DFT results

formula & case & method & highest harmonic vibrational frequency [cm^-1] \\
\hline
aqueous [TiO(C9H7NO)(H2O)4]²⁺ & distorted octahedral, singlet, ligand bound by 1 phenolic O, protonated at ring N; ligand, in any protonation state: 8-hydroxyquinolinate & B3LYP-D4/C-PCM with no outer waters & 3828 \\
[Zr(C₆H₅O₇)(OH)₂(H₂O)₂]− in water & capped octahedral, singlet, ligand bound by 1 alcohol O and 2 carboxyl O, protonated at carboxyl O; ligand, in any protonation state: citrate & B3LYP-D4/C-PCM with no outer waters & 3822 \\